Crystal & Symmetry & Functional & Remark & Mixing energy relative to Li2TaNbS6 and Na2TaNbS6 in the R3 structure [meV atom⁻¹] \\
\hline
NbTaLiNaS6 & R3 & PBE & doubtful: the cell and its end members may not have kept one structure & 10.29 \\